DFT results

Ba<sub>2</sub>ZnAs<sub>2</sub> (space group Cmc2<sub>1</sub>)
functional: r2SCAN+rVV10
ratio of bulk to shear moduli (K/G): 1.73
longitudinal wave velocity: 3.51 km s⁻¹
transverse sound velocity: 2.01 km s⁻¹
average sound velocity: 2.23 km s⁻¹
θ<sub>Debye</sub>: 210 K
glass limit of κ<sub>lat</sub>: 0.42 W/m-K

GaNb(PO<sub>4</sub>)<sub>2</sub>(SO<sub>4</sub>) (space group Cc)
functional: r2SCAN shifted to the HSE06 gap
static refractive index n(0): 1.73
ε<sub>∞</sub>: 3.00
589 nm refractive index: 1.77
double refraction at long wavelengths: 0.041
birefringence at 589 nm: 0.049
Abbe number V<sub>d</sub>: 27

Y<sub>2</sub>Ni<sub>3</sub>RhGe<sub>4</sub> (space group P-4m2)
functional: r2SCAN
mean atoms-in-molecules (AIM) basin volume for Y: 15.0 Å3
mean atoms-in-molecules (AIM) basin volume for Ni: 14.5 Å3
mean atoms-in-molecules (AIM) basin volume for Rh: 19.2 Å3
mean atoms-in-molecules (AIM) basin volume for Ge: 17.1 Å3

NaFe<sub>3</sub>(SO<sub>4</sub>)<sub>2</sub>(OH)<sub>6</sub> (space group C2)
functional: r2SCAN+U
effective electron mass at 12° to the ab-plane normal: 48 m₀

CsLu<sub>2</sub>CuS<sub>4</sub> (space group Cmcm)
functional: r2SCAN
principal EFG component V<sub>zz</sub> at the Cs site: -5.81 ×10²¹ V/m²
asymmetry parameter of the electric field gradient at Cs: 0.78
magnitude of C<sub>Q</sub>(Cs): 0.482 MHz
highest nuclear quadrupole resonance frequency of cesium: 0.097 MHz
principal EFG component V<sub>zz</sub> at the Lu site: 3.46 ×10²¹ V/m²
asymmetry parameter of the electric field gradient at Lu: 0.48

NICl (space group P2<sub>1</sub>/c)
functional: r2SCAN+rVV10
ΔE<sub>f</sub>: -0.1 eV per atom

Ni5Ge3 (space group C2/c)
functional: r2SCAN
Ni 3d PDOS per atom integrated over occupied states: 8.9
band center ε_3d − E<sub>F</sub> of occupied Ni states: -2.25 eV
Ge 4s PDOS per atom integrated over occupied states: 1.5
band center ε_4s − E<sub>F</sub> of occupied Ge states: -9.71 eV
Ge 4p PDOS per atom integrated over occupied states: 3.0
band center ε_4p − E<sub>F</sub> of occupied Ge states: -4.51 eV

CrFe3Ni6 (space group P21/m)
functional: r2SCAN
saturation magnetisation μ_0M_s: 1.59 T
spin polarization at E<sub>F</sub>: -13 %

Ho<sub>2</sub>Si<sub>4</sub>CN<sub>6</sub> (space group P2<sub>1</sub>/c)
functional: r2SCAN
Ho 5d PDOS per atom integrated over occupied states: 1.3
occupied Ho 5d band centre relative to the VBM: -2.67 eV
Si 3p PDOS per atom integrated over occupied states: 1.3
occupied Si 3p band centre relative to the VBM: -4.45 eV
C 2p PDOS per atom integrated over occupied states: 3.9
occupied C 2p band centre relative to the VBM: -2.95 eV

Na3MnH7 (space group Fmm2)
functional: r2SCAN
m*<sub>h</sub>,b: 17 m₀
c-axis hole effective mass: 27 m₀

Ta6FeAs2 (space group P-62m)
functional: r2SCAN
magnetic moment: 0.0 μB per atom

Mg4NiBi (space group C2/c)
functional: r2SCAN
Ni 3d PDOS per atom integrated over occupied states: 9.1
band center ε_3d − E<sub>F</sub> of occupied Ni states: -1.80 eV
Bi 6s PDOS per atom integrated over occupied states: 1.9
band center ε_6s − E<sub>F</sub> of occupied Bi states: -11.48 eV
Bi 6p PDOS per atom integrated over occupied states: 4.8
band center ε_6p − E<sub>F</sub> of occupied Bi states: -3.01 eV

Mg<sub>3</sub>Sc<sub>2</sub>UN<sub>6</sub> (space group C2/m)
functional: r2SCAN
mean Bader effective charge Q<sub>B</sub> of Mg: 1.71 e
mean Bader effective charge Q<sub>B</sub> of Sc: 1.90 e
mean Bader effective charge Q<sub>B</sub> of U: 2.44 e
mean Bader effective charge Q<sub>B</sub> of N: -1.90 e

L12 yttrium trialuminide (space group Pm-3m)
functional: r2SCAN
elastic constant C<sub>11</sub>: 176 GPa
elastic constant C<sub>12</sub>: 35.5 GPa
elastic constant C<sub>44</sub>: 70.5 GPa

Ti<sub>2</sub>ZnN (space group R-3m)
functional: r2SCAN
imaginary part of the dielectric constant due to interband transitions at 3 eV: 14
imaginary part of the dielectric constant due to interband transitions at 5 eV: 8.7

Li<sub>2</sub>Ni(CO<sub>3</sub>)<sub>2</sub> (space group P2<sub>1</sub>/c)
functional: HSE06
calculated bandgap energy: 5.3 eV